Calculations on the second TS of hydrolytic Ga–As bond scission by H2O in aqueous Ga(OH)<sub>2</sub>(H<sub>2</sub>O)-AsH<sub>2</sub> (a molecular model of GaAs) (no further explicit waters, etchant at 1 mol/L, hydrolysis; at this point: Ga-As breaks) with ωB97M-V/SMD//B3LYP-D4 yield a Wiberg bond index (WBI) for the Ga-As bond to the departing group of 0.34, an intrinsic atomic orbital (IAO) charge on the Ga center of 1.25 e and a net atomic charge of the leaving As from IAO population analysis of 0.25 e.